Within DFT-LDA, Pca2₁ Hf₀.₅Zr₀.₅O₂ with In on 3.12% and Ta on 3.12% of the cation sites (fully relaxed, one Hf₁₅Zr₁₅InTaO₆₄ SQS, uniform switching through the tetragonal P4_2/nmc structure) (remark: the same calculation in r2SCAN+rVV10 missed its lab check; real films switch at far lower fields) is found to have an intrinsic coercive field from max. dE/dP along the path, forward switching of 14.5 MV/cm and an Ec,int from the path's maximum slope, backward direction of 14.5 MV/cm. Within r²SCAN, O_Ge in zinc-blende GeSi [F-43m, no. 216] is found to have a net atomic charge of O from Bader analysis, defect charge state 0 of -1.70 e and a net atomic charge of O from Bader analysis, defect charge state -1 of -1.71 e. Within RPBE on rescaled PBEsol geometries, an isolated [100] nanowire with a diameter of 0.63 nm, made of platinum [Fm-3m, no. 225] (8 atoms in one repeat length) (remark: this method missed its lab check on elements' work functions) is found to have a WF of 5.06 eV. C_Hf in HZO [Cmmm, no. 65] was studied in HSE (remark: a further charge may be stable; the carriers may be the host's own; a charge may not be stable), where its highest stable charge state equals 4 e. Within r2SCAN molecular dynamics, the recoil ejection of Si(OH) from the surface of α-cristobalite SiO2(101) with 4.9 single silanols per nm² (Si(OH) recoiling as a unit along the outward normal, bound to the surface by 3 Si–O bonds, its Si initially 1.59 Å below the uppermost atom, 1.63 nm² supercell at 0 K) (remark: not checked against measurements; a weaker kick already tears the group apart; the threshold for a recoil of one of its atoms alone could be quite different) is found to have a minimum recoil energy for ejection of 24.7 eV and a recoil threshold energy normalised by the frozen-atom removal energy of 1.53. Within HSE06-D3(BJ)//r2SCAN+rVV10, the reaction O-H* + MoCl5 → O-MoCl4* + HCl at a full inhibitor layer of ethanethiol (bound by EtSH + OH* → C2H5S* + H2O; 4.5 per nm²) on amorphous Al₂O₃ with 7.2 OH/nm² (surface cell area 1.11 nm²) (remark: not checked against measurements; one patch of a glass that a learned potential made; the slab has a lower form) is found to have a reaction energy to the adsorbed products, relative to the separated reactants of -0.99 eV and a reaction energy from the separated reactants to the separated products of -0.69 eV. Within RPBE + defect scattering theory, Nb_Ti in titanium disilicide [Fddd, no. 70] (a < b < c) (remark: not checked against measurements) is found to have a direction-averaged residual resistivity per atomic percent in the dilute limit of 1.92 μΩ cm per at.%. Within ωB97M-V, the gas-phase reaction InI3 + H2O → InI2(OH) + HI is found to have an absolute wavenumber of the transition state's imaginary normal mode of 107 1/cm, a d(O-H) of the breaking bond in the transition state of 1.932 Å, a d(In-I) of the breaking bond in the transition state of 3.137 Å, an I···H separation in the TS structure for the nascent bond of 1.642 Å and an In···O separation in the TS structure for the nascent bond of 2.016 Å. Within r²SCAN, the Al termination of CsCl-type NiAl(111) with atomic F adsorbed at a coverage of one atom per cell (surface cell area 128 Å²) (remark: not checked against measurements) is found to have a fraction of reflected electrons with conserved in-plane wavevector of 0.91 and an electron band-switching probability on reflection of 0.10. Within HSE06//r2SCAN+rVV10, the removal of one surface atom as HfCl4(g) on hydroxylated monoclinic HfO₂(-111) at 2.3 terminal and 2.3 bridging OH per 100 Å², after adsorbing 3.1 HCl per 100 Å² (1.31 nm² supercell) (remark: not checked against measurements; a rebuilt layer, which a real surface needn't reach; an upper bound) is found to have a ΔE_removal at the most favorable site found, with any ligands drawn from the surface of 7.60 eV. polar orthorhombic Hf₀.₅Zr₀.₅O₂ (space group 29) with cation-site Dy at 6.25% and compensating O vacancies on 1.56% of the O sublattice (zero external stress, random alloy modelled by one Hf₁₅Zr₁₅Dy₂O₆₃ SQS) was studied in DFT-LDA (remark: not checked against measurements), where its isotropic aggregate bulk modulus, (KV + KR)/2 equals 224 GPa and its VRH shear modulus equals 105 GPa. an Na atom dissolved interstitially in amorphous Ga₂O₃ (q = +1, mean over supercells) was studied in r2SCAN+rVV10 on r2SCAN geometries (remark: not checked against measurements; a learned potential made the glass), where its ΔE‡ for 10 Å migration from the lowest-energy site equals 2.60 eV. the reaction Ir(CH₂CHCH₂)₃* + H* → Ir(CH₂CHCH₂)₂* + CH₃CHCH₂* on the Ir(111) surface was studied in rev-vdW-DF2 (remark: this method missed its lab check; only an estimate, as no saddle converged), where its activation energy relative to the separately adsorbed reactants equals 0.83 eV. the gas-phase oxidative addition CoCp(CO) + NH3 → CoH(NH2)Cp(CO) was studied in ωB97M-V//ωB97X-D3(BJ) (remark: this method missed its lab check on activation energies), where its activation enthalpy ΔH‡ at 298 K for the singlet pathway from isolated reactants equals 104.3 kJ mol⁻¹. A Sn atom (in C6H18N3Sn; bonded to 3 N, and to Si of the surface) of reacted Sn(NMe2)4 (split into C6H18N3Sn (on Si) and C2H6N (on Si)) on 2×1-reconstructed Si(100) slab with both atoms of every dimer singly H-terminated (surface coverage 0.85 nm⁻²) was studied in HSE06 ΔSCF on r2SCAN+rVV10 geometries (remark: not checked against measurements; other products may be lower), where its core-level Sn 3d5/2 binding-energy shift (relative to Sn bonded to 4 N in gaseous Sn(NMe2)4) equals -1.14 eV. Within RPBE//rev-vdW-DF2, the reaction Pt(cyclo[CCHCHCHCH])* → Pt* + cyclo[CCHCHCHCH]* on Si-terminated PtSi(011) (axes b < a < c) (remark: this method puts whole depositions too far uphill) is found to have a ΔE_rxn (species adsorbed separately) of 0.31 eV. CNH₂ on Si-terminated tetragonal MoSi₂(112) was studied in optB88-vdW//rev-vdW-DF2 (remark: the same calculation in rev-vdW-DF2 missed its lab check), where its E_f [CH₄(g)/NH₃(g)/H₂(g) reference] equals 1.52 eV. Within GGA-PBEsol, wurtzite-structure GaN with 33.3% of its cation sites occupied by In (biaxially strained (+2%) (0001) film, single Ga₃₂In₁₆N₄₈ SQS, coherent polarization reversal through the layered hexagonal phase) (remark: the same calculation in r2SCAN+rVV10 missed its lab check; real films switch at far lower fields) is found to have an intrinsic coercive field from max. dE/dP along the path, forward switching of 32.3 MV/cm and an Ec,int from the path's maximum slope, backward direction of 32.7 MV/cm. A C atom (bonded to 3 H and C) of intact adsorbed BuSH on Ru(0001)-(2×2) with 0.25 ML of O in hcp sites (surface coverage 0.99 nm⁻²) was studied in RPBE ΔSCF on r2SCAN+rVV10 geometries (remark: its lab check passed, but had no case like this), where its carbon 1s electron binding energy below the Fermi level after calibration against a single experimental peak equals 284.32 eV. An In atom (bonded to 5 O at 2.06 to 2.23 Å) in amorphous InGaZnO₄ quenched at 3 K/ps (quenched sample no. 2, free of defects) was studied in LAK on r2SCAN geometries (remark: such values missed their lab check, which had only other elements; a learned potential made the glass; the sign means little, as η is near 1), where its indium-115 quadrupolar coupling C_Q equals 232 MHz. gaseous AlH2(OH) (name: dihydrido(hydroxo)aluminium) was studied in ωB97M-V//ωB97X-D3(BJ) (remark: not checked against measurements; the ion is at best metastable), where its EA_ad equals -0.06 eV and its anion vertical detachment energy equals 0.68 eV. Within r2SCAN+rVV10, the band of the bend of NH bonded to two Si (mixed with the antisymmetric Si-N stretch of NH bonded to two Si; the higher in wavenumber of 2 such; 4 modes per cell) on amorphous Si3N4 with 4.3 F and 4.3 NH per nm² (1.2 nm² surface cell) (remark: not checked against measurements; one small patch, and a learned potential made the glass) is found to have a surface-normal component of the infrared intensity per cell of 32 km/mol. The reaction MoO2Cl2 → MoO2Cl* + Cl* at a full inhibitor layer of 1,3-dimethylimidazol-2-ylidene (bound by IMe → C5H7N2* + ½ H2; 2.6 per nm²) on clean (110) facet of Mo (A = 1.54 nm², P = 10 Pa) was studied in transition-state theory on optB88-vdW//r2SCAN+rVV10 (remark: not checked against measurements; an unconfirmed saddle; the inhibitors move aside, over an unknown barrier; with estimated vibrations), where its log10(r_net / s⁻¹) per site at 250 °C, competing reactions neglected equals 4.2, its log10(r_net / s⁻¹) per site at 400 °C, competing reactions neglected equals 4.2 and its log10(r_net / s⁻¹) per site at 550 °C, competing reactions neglected equals 4.1. the gas-phase reaction AsCl2(NEt2) → AsCl2 + NEt2 was studied in a collision-limit estimate on r2SCAN-D4//PBE0-D3(BJ) (remark: not checked against measurements), where its log10 of an upper bound on the high-pressure rate constant in s⁻¹ at 200 °C equals -4.9, its log10 of an upper bound on the high-pressure rate constant in s⁻¹ at 300 °C equals -0.6 and its log10 of an upper bound on the high-pressure rate constant in s⁻¹ at 400 °C equals 2.4. Within rev-vdW-DF2, Cu(hfac) adsorbed on Cu(111) (hfac: hexafluoroacetylacetonate) (remark: this method missed its lab check) is found to have a formation energy w.r.t. Cu(s) + H₂O(g) + CH₄(g) + HF(g) + H₂(g) of 9.56 eV. Within B3LYP-D4/C-PCM, the first transition state in the aqueous cleavage of the Ge-H bond of Ge(OH)3-H by water (3 further explicit waters, in pure water, associative path; at this point: Ge-O forms and 2 H transfers) is found to have a Ge–H(leaving group) distance of 1.535 Å, a magnitude of the imaginary vibrational frequency of 712 1/cm, an internuclear distance of the nascent Ge–O bond of 1.978 Å and an entering group–reaction centre–leaving group angle of 92 deg. Within LAK on r2SCAN geometries, a Ga atom (with a share of the trapped electrons; neighbours O at 1.83, 1.91 and 1.93 Å; nearest metal In at 2.75 Å; 2.83 Å from the defect) at interstitial H (charge -1; as a hydroxyl; nearest metals In at 2.6 Å, Ga at 2.8 Å, Ga at 2.8 Å, In at 2.9 Å and Ga at 3.0 Å) in amorphous indium gallium oxide with an atomic In:Ga ratio of 3:1 (remark: such values missed their lab check; a learned potential made the glass; it may ionize in a larger cell; metals trap two of the electrons, and in HSE06 such forms are almost never as stable as charge +1; the sign means little, as η is near 1) is found to have a C_Q(⁷¹Ga) of 14.1 MHz and a quadrupole asymmetry parameter η of 0.91. the reaction Co(iPr-amd)2(g) + Al(CH3CH(CH2)CH3)3(g) → CoAl(s) + 3 CH3C(CH2)CH3(g) + 10/3 CH3CCH(g) + 2 CH3CN(g) + 2 HCN(g) + 47/6 H2(g) (iPr-amd: N,N'-diisopropylacetamidinate) was studied in optB88-vdW//rev-vdW-DF2 (remark: this method missed its lab check, putting depositions too far uphill), where its reaction energy (electronic) equals 14.81 eV, its ΔG_rxn (200 °C, each gas at 1 bar) equals 0.78 eV, its ΔG_rxn (300 °C, each gas at 1 bar) equals -1.64 eV and its ΔG_rxn (400 °C, each gas at 1 bar) equals -4.06 eV. Within r²SCAN, a Ga atom (bonded to 4 O; 3.66 Å from the defect) at an O vacancy holding one H (charge +1; as H on metal; the missing O was bonded to 2 Ga and 2 Zn; nearest metals Ga at 1.7 Å, Zn at 2.5 Å, Zn at 2.7 Å, Zn at 3.4 Å and Ga at 3.6 Å) in amorphous gallium zinc oxide with an atomic Ga:Zn ratio of 1:2 (remark: not checked against measurements; a learned potential made the glass; includes a lasting rearrangement of the glass; without the cell's charged background, about 0.2 eV higher per unit of positive charge; with the core hole its sign may differ) is found to have an initial-state gallium 1s core-electron binding energy minus its mean value in the film without defects of 0.50 eV and a defect-induced initial-state shift in the Ga 1s binding energy of the same atom of 0.27 eV. the Cl dopant at the O site of amorphous In-Ga-O with cation ratio In:Ga = 1:2 (O site, d(O–Ga) = 1.84, 1.88 Å and d(O–In) = 2.17 Å in the pristine structure, EF = E_CBM, chemical potentials from ½Cl₂ and ½O₂) was studied in DD-PBE0 (remark: a learned potential made the glass; not checked against measurements; one site in one model; includes a lasting rearrangement of the glass), where its E_f (q = -1) equals 3.00 eV. Within ωB97M-V//ωB97X-D3(BJ), the polar dissociation of an isolated AlH(OH₂) molecule to Al(OH₂)⁺ and H⁻ by electron impact (remark: not checked against measurements; a structure keeps a stray imaginary mode) is found to have a thermodynamic threshold (T = 0 K) of 7.23 eV. Within HSE, BaPt [P6₃/mmc, no. 194] (r2SCAN-relaxed structure) is found to have an average carrier speed at the Fermi level of 6.17 ×10⁵ m/s.